First-principles data

Task: estimate the PBEsol result for FePtNi6 in Cmcm (-0.75% biaxial strain in the (010) plane).
Answer: lattice constant a 7.050 Å, lattice constant b 10.09 Å, lattice constant c 4.983 Å, density 11.31 g/cm³, mean distance to the nearest neighbour 2.461 Å and shortest distance from Fe to its first shell of neighbours 2.447 Å